Computed values

a slab model of the orthorhombic Pca21 ZrO$_{2}$ (011) surface (free-standing, 8 cation layers) (polar axis ∥ c, double-sided H$_{2}$O adsorption at 1 per 38 Å² per face) was studied in r2SCAN+rVV10 (remark: not checked against measurements; includes the effect of the field from its faces' net charge; it may have no barrier to the lower form; only metastable), where its surface excess stress per side of the slab, parallel to the 5.27 Å cell axis (negative if compressive) equals -1.04 N/m, its excess in-plane normal force per unit width per face perpendicular to the 5.27 Å cell edge (positive in tension) equals 0.28 N/m and its magnitude of the excess shear stress per face along the 5.27 Å cell edge equals 0.07 N/m.